First-principles data

Crystal	Theory	Shear modulus (isotropic average) [GPa]	Polycrystalline Young's modulus E [GPa]	Poisson's ratio (polycrystalline average)	C11 [GPa]	C12 [GPa]	C13 [GPa]
cubic perovskite TlMnCl3	BEEF-vdW	14.6	37.5	0.284	47.9	19.3	19.3